Computed values

Formula & Symmetry & System & Theory & Remark & Result \\
\hline
RbCuFCl2 & I4/mcm, #140 & (100) slab, 7.3 Å film & PBEsol & - & workfunction 6.3 eV \\
Tl2CSe2S & Cc & - & mBEEF & doubtful: it includes the strain energy of another functional's geometry & E_form 0.0 eV per atom \\